MgPt3SiZn (R3m, rhombohedral) was studied in PET-OMAD-S (machine-learned potential), where its frequency of the lowest Γ-point optical mode (negative values denote imaginary frequencies) equals -62.33 cm-1.